DFT results

## Al3PtY10 (P63/mmc)
r²SCAN results
field gradient Vzz (Al): -1.46 ×10²¹ V/m²
field gradient's asymmetry (Al): 0.79
quadrupole coupling size (Al): 5.19 MHz
highest NQR line (Al): 1.42 MHz

## marcasite-type RuP2
r²SCAN results
field gradient Vzz (Ru): 16.9 ×10²¹ V/m²
field gradient's asymmetry (Ru): 0.89
quadrupole coupling size (Ru): 187 MHz
highest NQR line (Ru): 50.4 MHz
field gradient Vzz (P): -7.95 ×10²¹ V/m²
field gradient's asymmetry (P): 0.68

## Li3Pt2Ge2 (R-3m)
r²SCAN results
field gradient Vzz (Ge): 8.50 ×10²¹ V/m²
field gradient's asymmetry (Ge): 0.00
quadrupole coupling size (Ge): 40.3 MHz
highest NQR line (Ge): 6.72 MHz

## ThCe3Rb4S8 (R-3m)
r2SCAN+rVV10 results
field gradient Vzz (Th): 11.8 ×10²¹ V/m²
field gradient's asymmetry (Th): 0.01
quadrupole coupling size (Th): 891 MHz
highest NQR line (Th): 267 MHz

## Sc3CuZn2 (Cmmm)
r²SCAN results
field gradient Vzz (Cu): -0.69 ×10²¹ V/m²
field gradient's asymmetry (Cu): 0.12
quadrupole coupling size (Cu): 3.69 MHz
highest NQR line (Cu): 1.85 MHz
field gradient Vzz (Zn): -0.09 ×10²¹ V/m²
field gradient's asymmetry (Zn): 0.64

## Y2Ge2Bi (P4/mbm)
r²SCAN results
field gradient Vzz (Bi): -59.8 ×10²¹ V/m²
field gradient's asymmetry (Bi): 0.00
quadrupole coupling size (Bi): 610 MHz
highest NQR line (Bi): 102 MHz

## Ir4MgTh (F-43m)
r²SCAN results
field gradient Vzz (Th): 0.00 ×10²¹ V/m²
field gradient Vzz (Mg): 0.00 ×10²¹ V/m²

## Np(SO4)2 (C2/m)
r2SCAN+U results
field gradient Vzz (S): -2.18 ×10²¹ V/m²
field gradient's asymmetry (S): 0.10
quadrupole coupling size (S): 3.66 MHz
highest NQR line (S): 1.83 MHz

## V2CuTe4 (Fd-3m)
r2SCAN+rVV10 results
field gradient Vzz (Cu): -0.33 ×10²¹ V/m²
field gradient's asymmetry (Cu): 0.00
quadrupole coupling size (Cu): 1.75 MHz
highest NQR line (Cu): 0.873 MHz
field gradient Vzz (V): -3.99 ×10²¹ V/m²
field gradient's asymmetry (V): 0.88

## AlNaF4 (P21/c)
r²SCAN results
field gradient Vzz (Na): 1.93 ×10²¹ V/m²
field gradient's asymmetry (Na): 0.65
quadrupole coupling size (Na): 4.84 MHz
highest NQR line (Na): 2.59 MHz
field gradient Vzz (Al): -3.10 ×10²¹ V/m²
field gradient's asymmetry (Al): 0.11

## WInSr2O6 (P21/c)
r2SCAN+U results
field gradient Vzz (Sr): -5.04 ×10²¹ V/m²
field gradient's asymmetry (Sr): 0.33
quadrupole coupling size (Sr): 37.1 MHz
highest NQR line (Sr): 6.13 MHz
field gradient Vzz (In): 7.09 ×10²¹ V/m²
field gradient's asymmetry (In): 0.23

## Tl3AsSeS3 (P63)
r2SCAN+rVV10 results
field gradient Vzz (Se): 43.6 ×10²¹ V/m²
field gradient's asymmetry (Se): 0.00
field gradient Vzz (S): 19.4 ×10²¹ V/m²
field gradient's asymmetry (S): 0.14
quadrupole coupling size (S): 32.5 MHz
highest NQR line (S): 16.3 MHz

## GaMg4Sc5 (P4/mmm)
r²SCAN results
field gradient Vzz (Ga): -2.88 ×10²¹ V/m²
field gradient's asymmetry (Ga): 0.07
quadrupole coupling size (Ga): 11.9 MHz
highest NQR line (Ga): 5.97 MHz

## Al4Au3Ca2Ge (P-4m2)
r²SCAN results
field gradient Vzz (Ca): 1.37 ×10²¹ V/m²
field gradient's asymmetry (Ca): 0.55
quadrupole coupling size (Ca): 1.36 MHz
highest NQR line (Ca): 0.281 MHz
field gradient Vzz (Ge): -11.4 ×10²¹ V/m²
field gradient's asymmetry (Ge): 0.00

## SnAgTe2 (R-3m)
r2SCAN+rVV10 results
field gradient Vzz (Ag): 0.56 ×10²¹ V/m²
field gradient's asymmetry (Ag): 0.00
field gradient Vzz (Sn): 0.14 ×10²¹ V/m²
field gradient's asymmetry (Sn): 0.00
field gradient Vzz (Te): 0.78 ×10²¹ V/m²
field gradient's asymmetry (Te): 0.00

## C13H13N3OS (P21)
r2SCAN+rVV10 results
field gradient Vzz (O): 13.4 ×10²¹ V/m²
field gradient's asymmetry (O): 0.55
quadrupole coupling size (O): 8.27 MHz
highest NQR line (O): 2.36 MHz
field gradient Vzz (S): 21.3 ×10²¹ V/m²
field gradient's asymmetry (S): 0.75

## ZnPd3B (Cc)
r²SCAN results
field gradient Vzz (Zn): -3.89 ×10²¹ V/m²
field gradient's asymmetry (Zn): 0.12
quadrupole coupling size (Zn): 11.5 MHz
highest NQR line (Zn): 3.43 MHz
field gradient Vzz (B): 0.63 ×10²¹ V/m²
field gradient's asymmetry (B): 0.30

## Pt5MgTe (P4/mmm)
r²SCAN results
field gradient Vzz (Mg): -0.19 ×10²¹ V/m²
field gradient's asymmetry (Mg): 0.00
quadrupole coupling size (Mg): 0.913 MHz
highest NQR line (Mg): 0.274 MHz
field gradient Vzz (Te): 3.35 ×10²¹ V/m²
field gradient's asymmetry (Te): 0.00

## RbPuS2O8 (P2/c)
r2SCAN+U results
field gradient Vzz (Rb): -3.24 ×10²¹ V/m²
field gradient's asymmetry (Rb): 0.68
quadrupole coupling size (Rb): 10.5 MHz
highest NQR line (Rb): 5.62 MHz
field gradient Vzz (S): -2.98 ×10²¹ V/m²
field gradient's asymmetry (S): 0.87

## La2ScNiRh2Sn3 (Amm2)
r²SCAN results
field gradient Vzz (Rh): 15.2 ×10²¹ V/m²
field gradient's asymmetry (Rh): 0.17

## SnHgGeO5 (C2/c)
r²SCAN results
field gradient Vzz (Sn): -6.93 ×10²¹ V/m²
field gradient's asymmetry (Sn): 0.47
field gradient Vzz (Ge): 3.35 ×10²¹ V/m²
field gradient's asymmetry (Ge): 0.66
quadrupole coupling size (Ge): 15.9 MHz
highest NQR line (Ge): 2.55 MHz

## VTlRb2Se4 (I-42m)
r2SCAN+rVV10 results
field gradient Vzz (Rb): -6.11 ×10²¹ V/m²
field gradient's asymmetry (Rb): 0.48
quadrupole coupling size (Rb): 19.7 MHz
highest NQR line (Rb): 10.2 MHz
field gradient Vzz (Tl): -13.6 ×10²¹ V/m²
field gradient's asymmetry (Tl): 0.00

## Bi4Pd2Ni (C2/m)
r²SCAN results
field gradient Vzz (Ni): -2.68 ×10²¹ V/m²
field gradient's asymmetry (Ni): 0.45
quadrupole coupling size (Ni): 10.5 MHz
highest NQR line (Ni): 5.43 MHz
field gradient Vzz (Pd): -3.09 ×10²¹ V/m²
field gradient's asymmetry (Pd): 0.06

## Ga2Y2Te (R-3m)
r²SCAN results
field gradient Vzz (Te): 2.58 ×10²¹ V/m²
field gradient's asymmetry (Te): 0.00

## ScRbHBP2O9 (P-1)
r²SCAN results
field gradient Vzz (Rb): 2.56 ×10²¹ V/m²
field gradient's asymmetry (Rb): 0.60
quadrupole coupling size (Rb): 8.28 MHz
highest NQR line (Rb): 4.38 MHz
field gradient Vzz (Sc): 1.56 ×10²¹ V/m²
field gradient's asymmetry (Sc): 0.47

## NaGeS2 (P2/m)
r²SCAN results
field gradient Vzz (Ge): -10.5 ×10²¹ V/m²
field gradient's asymmetry (Ge): 0.44
quadrupole coupling size (Ge): 49.9 MHz
highest NQR line (Ge): 8.18 MHz

## SnInRhRu (Pmmm)
r²SCAN results
field gradient Vzz (In): 3.48 ×10²¹ V/m²
field gradient's asymmetry (In): 0.90
quadrupole coupling size (In): 65.0 MHz
highest NQR line (In): 10.1 MHz
field gradient Vzz (Sn): -5.53 ×10²¹ V/m²
field gradient's asymmetry (Sn): 0.45

## Sn2Zn2SbAs3 (C2)
r2SCAN+rVV10 results
field gradient Vzz (Zn): 0.99 ×10²¹ V/m²
field gradient's asymmetry (Zn): 0.47
quadrupole coupling size (Zn): 2.92 MHz
highest NQR line (Zn): 0.841 MHz
field gradient Vzz (Sn): -2.50 ×10²¹ V/m²
field gradient's asymmetry (Sn): 0.29

## Hf2N2Se (P-3m1)
r²SCAN results
field gradient Vzz (Hf): 10.3 ×10²¹ V/m²
field gradient's asymmetry (Hf): 0.00
quadrupole coupling size (Hf): 839 MHz
highest NQR line (Hf): 180 MHz
field gradient Vzz (N): -0.82 ×10²¹ V/m²
field gradient's asymmetry (N): 0.00

## Zn3AcN3 (P63/m)
r²SCAN results
field gradient Vzz (N): 1.48 ×10²¹ V/m²
field gradient's asymmetry (N): 0.80
quadrupole coupling size (N): 0.732 MHz
highest NQR line (N): 0.695 MHz

## Rh3TbC (Pm-3m)
r²SCAN results
field gradient Vzz (Tb): 0.00 ×10²¹ V/m²
field gradient Vzz (Rh): 0.27 ×10²¹ V/m²
field gradient's asymmetry (Rh): 0.00
field gradient Vzz (C): 0.00 ×10²¹ V/m²

## YPdCuSi2 (I-4m2)
r²SCAN results
field gradient Vzz (Cu): 0.08 ×10²¹ V/m²
field gradient's asymmetry (Cu): 0.00
quadrupole coupling size (Cu): 0.428 MHz
highest NQR line (Cu): 0.214 MHz
field gradient Vzz (Si): 0.66 ×10²¹ V/m²
field gradient's asymmetry (Si): 0.63